Calculated properties

compound & symmetry & theory & result \\
\hline
CrSnF4 & I41md & r²SCAN+U & mean Cr spin moment together with the spin it induces in its surroundings 4 μ_B \\
Cs2CoSiO4 & Cmc21 & r²SCAN+U & mean Co spin moment together with the spin it induces in its surroundings 3 μ_B \\
LiPaVO$_{5}$ & C2/c, monoclinic & r²SCAN & mean V spin moment together with the spin it induces in its surroundings 1 μ_B \\
Li$_{3}$Cr$_{3}$GeO$_{8}$ & R$\bar{3}$m, rhombohedral & r²SCAN & mean Cr spin moment together with the spin it induces in its surroundings 2.93 μ_B \\
MnSn$_{2}$Te$_{3}$ & Pnma, orthorhombic & r²SCAN & mean Mn spin moment together with the spin it induces in its surroundings 4.9 μ_B \\
Na$_{2}$CrH$_{2}$F$_{8}$ & C2/m, monoclinic & r²SCAN+U & mean Cr spin moment together with the spin it induces in its surroundings 2 μ_B \\
Tl2TcBr2Cl4 & I4/mmm & r²SCAN+rVV10 & mean Tc spin moment together with the spin it induces in its surroundings 3 μ_B \\
Ta$_{2}$CoAs & P2$_{1}$/m, monoclinic & r²SCAN & mean Co spin moment together with the spin it induces in its surroundings 0.72 μ_B \\